DFT results

Al2Cu4Ce (Pnma, No. 62) was studied in r²SCAN (remark: the magnetic order is undecided), where its net magnetization equals 0.14 μB/atom.
Within r²SCAN, monoclinic NaAlTi$_{3}$O$_{8}$ (Cm) is found to have a net magnetization of 0.00 μB/atom.
Ba4Ga6O13 (Iba2) was studied in HSE, where its net magnetization equals 0.00 μB/atom.
orthorhombic Al$_{2}$CTe (Pna2$_{1}$) was studied in r²SCAN, where its net magnetization equals 0.00 μB/atom.
Within r²SCAN, monoclinic Be$_{35}$PdO$_{36}$ (Cm) is found to have a net magnetization of 0.00 μB/atom.
trigonal Hf$_{8}$Si(CN$_{2}$)$_{3}$N$_{10}$ (P$\bar{3}$m1) was studied in r2SCANh, where its net magnetization equals 0.00 μB/atom.
trigonal Ca$_{7}$Mg$_{4}$PdO$_{12}$ (P3m1) was studied in PBE0, where its net magnetization equals 0.00 μB/atom.
Within r²SCAN, orthorhombic TaRhGe (Pnma) is found to have a net magnetization of 0.00 μB/atom.
Within r²SCAN, tetragonal Ta$_{3}$In (P4/mmm) is found to have a net magnetization of 0.00 μB/atom.
Within r2SCAN+rVV10, orthorhombic GdUTe$_{6}$ (Amm2) (remark: the magnetic order is undecided) is found to have a net magnetization of 0.33 μB/atom.
monoclinic Ag$_{2}$ICl$_{4}$ (C2/m) was studied in r2SCAN+D4, where its net magnetization equals 0.00 μB/atom.
rhombohedral YSb$_{3}$Te$_{6}$ (R3m) was studied in r2SCAN+rVV10, where its net magnetization equals 0.00 μB/atom.
Within r2SCAN+U+rVV10, triclinic Mn$_{7}$As$_{10}$O$_{18}$Br$_{8}$ (P$\bar{1}$) (remark: the magnetic order is undecided) is found to have a net magnetization of 0.12 μB/atom.
monoclinic Nb$_{12}$O$_{29}$ (C2/m) was studied in r²SCAN (remark: the magnetic order is undecided), where its net magnetization equals 0.03 μB/atom.
Within r²SCAN, B20 CoGe (P2$_{1}$3) (remark: the magnetic order is undecided) is found to have a net magnetization of 0.00 μB/atom.
Within r2SCAN+rVV10, Cd8Zn3PdTe12 (P1) is found to have a net magnetization of 0.00 μB/atom.
Within r²SCAN, orthorhombic Ti$_{4}$O (Pmmm) is found to have a net magnetization of 0.00 μB/atom.
trigonal Ti$_{12}$ON$_{2}$ (P312) was studied in r²SCAN, where its net magnetization equals 0.00 μB/atom.
Within r2SCAN+rVV10, inverse perovskite Ba$_{3}$PbO is found to have a net magnetization of 0.00 μB/atom.
Within r2SCAN0, Y8Sc7GaO24 (P-1) is found to have a net magnetization of 0.00 μB/atom.
Within r²SCAN, rhombohedral BaZrO$_{3}$ (R$\bar{3}$) is found to have a net magnetization of 0.00 μB/atom.
In31SbSe32S16 (Cm) was studied in HSEsol, where its net magnetization equals 0.00 μB/atom.
rhombohedral Gd$_{16}$Bi$_{15}$AlO$_{48}$ (R3) was studied in r²SCAN (remark: the magnetic order is undecided), where its net magnetization equals 0.00 μB/atom.
rhombohedral AgSnTe$_{2}$ (R$\bar{3}$m) was studied in r2SCAN+rVV10, where its net magnetization equals 0.00 μB/atom.